DFT results

We ran r2SCAN meta-GGA on the (100) surface of LaPt2Zn4 in P42/mnm (11.3 Å film) and found that its surface energy is 1.5 J/m².
When the (001) facet of Ni1 O2 Sb1 in C222₁ (9.8 Å thick layer) is calculated with DFT (PBEsol), the surface energy is 0.7 J/m².
When the (110) facet of Ga1 Ir1 Mg1 Ti1 in F4̄3m (15.3 Å thick layer) is calculated with r2SCAN+D3(BJ)+SOC (remark: doubtful: it includes the strain energy of another functional's geometry), the surface energy is 2.2 J/m².
When the (010) facet of Nb4 Ni1 in Fmmm (8.6 Å thick layer) is calculated with MACE-MPA-0 (machine-learned potential), the surface energy is 2.0 J/m².
We ran r2SCAN meta-GGA on the (100) facet of Pd7 Sc3 in C2/m (7.0 Å thick layer) and found that its surface energy is 1.5 J/m².
We ran DFT-LDA on the (110) facet of Al1 Ir1 Mg1 Rh1 in F4̄3m (6.4 Å thick layer) (remark: doubtful: it includes the strain energy of another functional's geometry) and found that its surface energy is 2.3 J/m².
When the (101̄1) facet of Bi2 O6 Zn1 in P3̄1m (9.7 Å thick layer) is calculated with r2SCAN meta-GGA, the surface energy is 0.7 J/m².
When the (112̄0) facet of Al1 C2 Mn4 Sn1 in P6̄m2 (7.3 Å thick layer) is calculated with DFT-LDA (remark: not the ground state; doubtful: it includes the strain energy of another functional's geometry), the surface energy is 2.1 J/m².